r2SCAN meta-GGA predicts that a gold-on-silicon substitution in α-quartz SiO2 (charge -3, atom: O with 1 Si at 1.60 Å and 1 Au at 2.04 Å, 2.0 Å from the defect) has a Bader charge of O (ground state) of -1.36 e and a change in the Bader charge of O (from the perfect crystal) of 0.26 e.
r2SCAN on r2SCAN+rVV10 geometries gives an O atom (bonded to Mo, and to Hf of the surface) of intact adsorbed MoO2Cl2 on fluorinated m-HfO2(-111) slab with 18.3 F atoms per nm² of surface (coverage = 0.76/nm2) (remark: the surface is metastable, as it has a lower form; a bond of the surface opens) a Bader charge of O (ground state) of -0.97 e, a Bader charge of O (with the core hole, counting its charge) of -0.64 e and an adsorbate's gain of Bader electrons with the core hole (which overstates the charge transfer) of 0.16.